With r2SCAN meta-GGA, we obtain for orthorhombic CsScO₂ in Pna2₁ a K0 of 46 GPa.

With r2SCAN meta-GGA, we obtain for orthorhombic ZrNbGa₄ in Pmmm a mean atomic volume of 17 Å³/atom.

With r2SCAN+U, we obtain for triclinic Gd₇Cu₁₆TiO₃₂ in P1 a rigidity modulus of 66 GPa and an E of 175 GPa.

With r2SCAN+U, we obtain for triclinic Ag₈Mn₇ThF₄₈ in P1̄ a calculated density of 4.69 g cm⁻³ and a ΔE vs. competing phases of 22 meV/atom.